Simulation summary

Calculations on MgGa5AlN2P5 (P1) (middle pair) with WC (remark: doubtful: it includes the strain energy of another functional's geometry) yield an interaction energy of the pair (negative for attraction) of -0.783 eV.
With hybrid DFT (HSE06), we obtain for ZnW8N9 (R3m) (well-separated dopants) (remark: doubtful: it includes the strain energy of another functional's geometry) an interaction energy of the pair (negative for attraction) of 0.391 eV.
With DFT (r2SCAN), we obtain for Au3Cu12Zn10Ag2 (Fmm2) (middle pair) (remark: doubtful) an interaction energy of the pair (negative for attraction) of -0.112 eV.
Calculations on AlSn5Ge8Te14 (Cm) (middle pair) with BEEF-vdW (remark: doubtful: it includes the strain energy of another functional's geometry) yield an interaction energy of the pair (negative for attraction) of -0.151 eV.
With MS-PBEl, we obtain for Ti6RuSi11 (P1) (dopants on nearby sites) (remark: doubtful: it includes the strain energy of another functional's geometry) an interaction energy of the pair (negative for attraction) of -0.325 eV.
With DFT (r2SCAN), we obtain for Ru7SSi8 (P1) (middle pair) (remark: doubtful: a label or description may not fit the structure that was computed) an interaction energy of the pair (negative for attraction) of -1.058 eV.
Calculations on ordered Ge4RuAs0.5P3.5 (P1) (middle pair) with rev-vdW-DF2 (remark: doubtful: it includes the strain energy of another functional's geometry) yield an interaction energy of the pair (negative for attraction) of 0.041 eV.
Calculations on Ba3Mn3Zn3Se8S (C2/m) (dopants on nearby sites) with PBE0 (remark: not the ground state; doubtful: it includes the strain energy of another functional's geometry) yield an interaction energy of the pair (negative for attraction) of -0.016 eV.
Calculations on Ta2AlRh5 (Fmm2) (dopants on nearby sites) with PET-OMAD-S (machine-learned potential) yield an interaction energy of the pair (negative for attraction) of 0.604 eV.
Calculations on Ag4Bi2Sb2TeSe7 (P2/m) (far pair) with DFT-PBEsol yield an interaction energy of the pair (negative for attraction) of 0.034 eV.
Calculations on In7GeN6As2 (P1) (dopants on nearby sites) with DFT (r2SCAN) (remark: doubtful) yield an interaction energy of the pair (negative for attraction) of -0.174 eV.
With DFT-PBEsol, we obtain for In6SnP4As2Sb (C2) (far pair) (remark: doubtful: the reference from which the result counts may be unsound) an interaction energy of the pair (negative for attraction) of 0.047 eV.
Calculations on Rh6Sn6SbS5 (P1) (far pair) with DFT (LDA) (remark: doubtful: it includes the strain energy of another functional's geometry) yield an interaction energy of the pair (negative for attraction) of -0.159 eV.
With PBE0, we obtain for Mg6W3O14N (P1) (well-separated dopants) (remark: doubtful: it includes the strain energy of another functional's geometry) an interaction energy of the pair (negative for attraction) of 0.343 eV.
Calculations on Mg7AuC12 (Cm) (far pair) with rMS-RPBEl (remark: doubtful: it includes the strain energy of another functional's geometry) yield an interaction energy of the pair (negative for attraction) of -1.035 eV.
Calculations on Mg4NiB15 (P1) (well-separated dopants) with PET-OMat-S+D3(BJ) (machine-learned potential) (remark: doubtful: the cells may differ in a second way, such as a distortion that only some of them made, so their differences needn't come from the stated change) yield an interaction energy of the pair (negative for attraction) of -0.610 eV.
With hybrid DFT (HSE06), we obtain for Ti5MoSe8 (P-1) (close pair) (remark: doubtful: it includes the strain energy of another functional's geometry) an interaction energy of the pair (negative for attraction) of 0.062 eV.
Calculations on Ta4CdRh11 (P4/mmm) (middle pair) with DFT (r2SCAN) (remark: doubtful) yield an interaction energy of the pair (negative for attraction) of 0.045 eV.
With hybrid DFT (HSE06), we obtain for Ta9Re2Si16 (P1) (close pair) (remark: doubtful: it includes the strain energy of another functional's geometry) an interaction energy of the pair (negative for attraction) of -1.524 eV.
Calculations on Ge2Si13As (P1) (well-separated dopants) with vdW-DF2 (remark: doubtful: it includes the strain energy of another functional's geometry) yield an interaction energy of the pair (negative for attraction) of -0.019 eV.
Calculations on Pt3Pd3S11Cl (Cm) (dopants on nearby sites) with rVV10 yield an interaction energy of the pair (negative for attraction) of 0.095 eV.
Calculations on Zn8BS9 (Cm) (dopants on nearby sites) with CHGNet 0.3.0 (machine-learned potential) yield an interaction energy of the pair (negative for attraction) of -0.152 eV.
Calculations on Au8Cu7Mo (Fmmm) (dopants on nearby sites) with DFT (r2SCAN) (remark: doubtful) yield an interaction energy of the pair (negative for attraction) of -1.558 eV.
With mBEEF, we obtain for ordered Zr3NiSi2.5Ge0.5 (P1) (dopants on nearby sites) (remark: doubtful: it includes the strain energy of another functional's geometry) an interaction energy of the pair (negative for attraction) of -0.018 eV.